Simulation summary

the gas-phase reaction Ag(hfac)(C2Me2) → Ag(hfac) + butyne (C2Me2: 2-butyne, butyne: 2-butyne, hfac: hexafluoroacetylacetonato) was studied in PBE0-D3(BJ), where its Ag-C bond distance to the departing ligand in the reactant complex equals 2.205 Å, its total Wiberg-Mayer bond order to the leaving ligand equals 0.51, its Q_Bader(L), L = leaving ligand, reactant geometry equals 0.13 e and its non-ZPE-corrected dissociation energy to fragments in their unrelaxed geometries equals 144 kJ/mol.
Within RPBE, the asymmetric 44.4° grain boundary (1 -11 5)/(-1 -1 1) (Σ21) in fcc Al (remark: not checked against measurements; sensitive to the k-points) is found to have an EGB of 0.5 J/m^2.